Simulation summary

Crystal, Space group, Theory, Result, observed
Rb2KScF6, R3, r2SCAN, net spin moment 0.00 Bohr magnetons per atom, -
anyuiite (AuPb2), -, PBE, formation energy per atom -0.09 eV atom⁻¹, formation enthalpy -1.5 kcal/mol (298 K)